Computed values

[hybrid DFT (HSE06)] monoclinic HfO2, S-vacancy pair (S_O–v_O), ground-state structure at each charge state q (remark: not checked against measurements): change in formation energy at a hydrostatic volume change of -1.5% (charge +2, Fermi level at the valence band top) = 156 meV, change in formation energy at a hydrostatic volume change of +1.5% (charge +2, Fermi level at the valence band top) = -170 meV, change in formation energy at -2% biaxial strain in the (001) plane (charge +2, Fermi level at the valence band top) = 203 meV, change in formation energy at +2% biaxial strain in the (001) plane (charge +2, Fermi level at the valence band top) = -354 meV, change in formation energy at -1% strain under uniaxial stress along [100] (charge +2, Fermi level at the valence band top) = 56 meV, change in formation energy at +1% strain under uniaxial stress along [100] (charge +2, Fermi level at the valence band top) = -54 meV
[ωB97X-D3(BJ)] the product complex of the gas-phase protolysis Ni(CH2CHCH2)2 + HBr → Ni(CH2CHCH2)Br + CH3CHCH2, singlet: H-C distance (bond that the reaction forms) = 1.10 Å, H-C Mayer bond order (bond that the reaction forms) = 0.95
[hybrid DFT (HSE06)] quartz (SiO2) [P3221], C-P pair (C_O–P_Si), μ_tot(q = +1) = 2 μB, μ_tot(q = 0) = 1 μB (remark: such values missed their lab check): emission width at 0 K (electron capture at charge +1) = 0.72 eV, emission width at 0 K (hole capture at charge 0) = 0.70 eV
[PBEsol on rescaled r²SCAN geometries] TaSi2 [P6222], interstitial N (N_i), ground-state configuration, N adjacent to 2 Si and 1 Ta, for NH3 reacting to give dissolved N and free H2 (remark: not checked against measurements): solution energy (without zero-point energy) = 2.87 eV, solution energy (with zero-point energy from r2SCAN) = 2.48 eV
[DD-RSH-CAM] InAl3As4 [P-43m], Er on In's site, an ordered alloy: distance from the Er atom to its nearest neighbour, As (charge 0) = 2.72 Å, displacement of the Er atom from the lattice site (charge 0) = 0.02 Å
[r²SCAN+rVV10] H-terminated Si(100)-(2×1) (one H per dimer atom), band of the C-H stretch of CH2 bonded to C and N (the 3rd highest in wavenumber of 4 such; one mode per cell) at the reacting site after the step Si-H* + Hf(NEt2)4 → Si-Hf(NEt2)3* + HNEt2, simulation cell of 1.2 nm² (remark: not checked against measurements; the product may have lower forms): infrared intensity (per cell, field normal to the surface) = 2.5 km/mol
[PBEsol on HSE06 geometries] wurtzite GaN [P63mc], Cd on Ga's site next to Mn on Ga's site, charge -1, spin 2, about Cs symmetry, nucleus: Cd with 4 N at 2.17 to 2.22 Å, part of the defect, 3.1 Å from the atom with the most spin (remark: the isotropic part lacks core polarization): isotropic ¹¹¹Cd hyperfine coupling a = -14.9 MHz, axial ¹¹¹Cd hyperfine coupling b (A∥ = a + 2b) = 0.19 MHz
[DFT (PBEsol)] hydroxyl-covered (0001) face of alpha-Al2O3 with 15.3 bridged OH groups/nm², band of the antisymmetric deformation of CH3 bonded to O (mixed with the umbrella of CH3 bonded to O; 4 modes per cell) at the reacting site after the step O-H* + SiPh(OMe)3 → O-SiPh(OMe)2* + MeOH, simulation cell of 1.4 nm² (remark: such values missed their lab check in r2SCAN+rVV10; the product may have lower forms): harmonic wavenumber (intensity-weighted mean) = 1426 cm-1
[TASK on r²SCAN geometries] bulk ZnSe (F-43m) in which 1.56% of the selenium sites are occupied by phosphorus (impurity density 3.4×10²⁰ cm⁻³), periodically doped with neutral impurities, r2SCAN cell parameters from before doping, excluding SOC (remark: the same calculation in HSE06 missed its lab check): theoretical change in the band gap (undoped host with as many holes in jellium) = 0.012 eV, rise of the absorption edge (undoped host with as many holes in jellium) = 0.184 eV, optical effective mass (undoped host with as many holes in jellium) = 0.682 m_e, unscreened plasma energy (undoped host with as many holes in jellium) = 0.833 eV
[harmonic transition-state theory on RPBE//rev-vdW-DF2] reaction CpH* → (Cp)* + H* on Al-terminated D023-ZrAl3(110): log10 of the forward rate constant in s⁻¹ (200 °C) = 4.0, log10 of the forward rate constant in s⁻¹ (300 °C) = 5.6, log10 of the forward rate constant in s⁻¹ (400 °C) = 6.8, log10 of the backward rate constant in s⁻¹ (300 °C, per site at unit coverages) = 2.2, log10 of the reaction probability per collision from the gas (300 °C) = -9.0
[HSE06 on r²SCAN geometries] MgZnO2 (Pmc21) with H on 3.12% of the O sites (1.3×10²¹ cm⁻³), ordered alloy, periodic array of neutral dopants, site beside 2 Mg and 2 Zn, at the undoped r2SCAN lattice, site symmetry m, no spin-orbit coupling (remark: not checked against measurements; another form is close in energy, and other methods may prefer it): Fermi level above the conduction band edge (undoped host with as many electrons in rigid bands) = 1.103 eV, density of states at the Fermi level (undoped host with as many electrons in rigid bands) = 2.2e+21 per eV per cm³
[rev-vdW-DF2] the reaction N2H4* → 2 NH2* on Ir(211) precovered with 1.6 acac per nm², 1.82 nm² cell, acac: acetylacetonate (remark: this method missed its lab check on clean surfaces' barriers; the layer has a lower arrangement that the search missed; the layer rearranges into a higher form than its reference, and a lower one may exist; the search may have missed a lower arrangement of the layer; the clean surface's cell may differ in width): energy of the transition state less that on the clean surface, both relative to the gas = 0.07 eV